Within ωB97M-V/SMD//B3LYP-D4 with 12 explicit outer waters, [WO2(C2H2O3)(OH)2]2- (solvent: water) (octahedral, singlet, ligand bound by 1 alcohol O and 1 carboxyl O; ligand, in any protonation state: glycolate) is found to have a net IAO charge on the outer-sphere waters of -0.46 e.
Within ωB97M-V/SMD//B3LYP-D4 with 12 explicit outer waters, [Ag(C2HO4)(H2O)2] dissolved in water (T-shaped, singlet, ligand bound by 1 carboxyl O, protonated at carboxyl O; ligand, in any protonation state: oxalate) is found to have a net IAO charge on the outer-sphere waters of -0.04 e.
Within ωB97M-V/SMD//B3LYP-D4 with 12 explicit outer waters, the aqueous species Cd(C4H4O6)(OH)(H2O)2⁻ (octahedral, singlet, ligand bound by 2 alcohol OH and 1 carboxyl O, protonated at coordinated alcohol O ×2; ligand, in any protonation state: L-tartrate) is found to have a net IAO charge on the outer-sphere waters of -0.25 e.
[Pt(C2H6NO)(OH)3(H2O)] dissolved in water (octahedral, singlet, ligand bound by 1 alcohol O and 1 amine N; ligand, in any protonation state: ethanolamine) was studied in ωB97M-V/SMD//B3LYP-D4 with 12 explicit outer waters, where its net IAO charge on the outer-sphere waters equals -0.24 e.
aqueous [Ru(C2H5O7P2)(OH)(H2O)2] (octahedral, triplet, ligand bound by 1 alcohol O and 2 phosphoryl O, protonated at phosphoryl O ×2; ligand, in any protonation state: 1-hydroxyethane-1,1-diphosphonate) was studied in ωB97M-V/SMD//B3LYP-D4 with 12 explicit outer waters, where its net IAO charge on the outer-sphere waters equals 0.28 e.
Within ωB97M-V/SMD//B3LYP-D4 with 12 explicit outer waters, the aqueous species Cr(SO4)2(H2O)4⁻ (octahedral, quartet, ligand bound by 2 sulfuryl O; ligand, in any protonation state: sulfate) is found to have a net IAO charge on the outer-sphere waters of 0.09 e.
[Rh(SO4)(H2O)5]+ in aqueous media (octahedral, singlet, ligand bound by 1 sulfuryl O; ligand, in any protonation state: sulfate) was studied in ωB97M-V/SMD//B3LYP-D4 with 12 explicit outer waters, where its net IAO charge on the outer-sphere waters equals 0.63 e.
Within ωB97M-V/SMD//B3LYP-D4 with 12 explicit outer waters, [La(C4H3O6)(H2O)6] dissolved in water (tricapped trigonal prismatic, singlet, ligand bound by 1 alcohol O, 1 alcohol OH and 1 carboxyl O, protonated at coordinated alcohol O; ligand, in any protonation state: L-tartrate) is found to have a net IAO charge on the outer-sphere waters of 0.00 e.